Calculated properties

According to SevenNet-l3i5 (machine-learned potential), PdCo2Si3 (space group P4mm) (remark: doubtful: it relaxed to a cell whose proportions differ from the given one's by over 8%) has a C44 of 83.00 GPa.

At the SevenNet-l3i5 (machine-learned potential) level, NbMoN2 (space group P-6) shows a C44 of 107.3 GPa.

At the PET-OMat-S (machine-learned potential) level, ordered Mg0.25Cd0.125Zn0.625S (space group R3m) shows a C44 of 21.96 GPa, a polycrystalline Poisson's ratio ν (Hill average) of 0.314, a polycrystalline longitudinal elastic wave velocity vl of 5.194 km s⁻¹, a transverse wave speed cT in a polycrystalline solid of 2.706 km s⁻¹ and a Debye temperature (elastic) of 323.6 K.

According to PET-OMat-S (machine-learned potential), TiWRu2 (space group P4/mmm) has a C44 of 121.0 GPa.